## a shorted capacitor of wurtzite Al0.67Sc0.33N (0001) between Mo(110) electrodes, 8 cation planes thick, ordered alloy with zigzag chains of the rarer cation, bcc Mo strained to fit the film, abrupt single-domain model, with 1/3 N removed for each outermost cation at its top interface
TASK on r²SCAN+rVV10 geometries results
remark: not checked against measurements; such voltages were far off in lab checks, mostly with the wrong sign
built-in potential at zero displacement field (top minus bottom electron barrier): -0.38 V

## a shorted capacitor of polar (Pca21) Hf0.5Zr0.5O2 (001) between O-ended RuO2(100) electrodes, 8 cation planes thick, ordered alloy, rutile RuO2 strained to fit the film, abrupt single-domain model, polarization counted from cubic fluorite, with 1/2 H added for each outermost cation at its top interface
r²SCAN+rVV10 results
remark: not checked against measurements; an electrode reconstructed; sensitive to spin; such voltages were far off in lab checks, mostly with the wrong sign
built-in potential at zero displacement field (top minus bottom electron barrier): -0.19 V